Formula, System, Theory, Remark, Result
"hydroxylated α-cristobalite SiO₂(101) (single silanols, 4.9 OH/nm²)", "band of the bend of OH bonded to Si (the lower in wavenumber of 2 such; 3 modes per cell) at the reacting site after the step In-O-H* + HfCl4 → In-O-HfCl3* + HCl (earlier: InMe3 binds at O-H and loses Me as CH4, then H2O replaces the grafted group's Me with OH, releasing CH4 (twice)), simulation cell of 1.6 nm²", rev-vdW-DF2, such values missed their lab check in r2SCAN+rVV10; the product may have lower forms, harmonic vibrational frequency (intensity-weighted average) 865 cm^-1
β-Si₃N₄(0001) with 6.0 NH₂/nm² and 6.0 NH/nm², "band of the symmetric C-H stretch of CH3 bonded to C (one mode per cell) at the reacting site after the step N-Hf(NH2)(NEtMe)2* + NH3 → N-Hf(NH2)2(NEtMe)* + HNEtMe (earlier: Hf(NEtMe)4 binds at N-H and loses NEtMe as HNEtMe, then NH3 replaces the grafted group's NEtMe with NH2, releasing HNEtMe), simulation cell of 1.5 nm²", r2SCAN+rVV10, such values missed their lab check in r2SCAN+rVV10; the product may have lower forms, ν̃_harm 3012 cm^-1; anharmonic frequency (Morse estimate) 2885 cm^-1; harmonic wavenumber with deuterium substituted for hydrogen 2165 cm^-1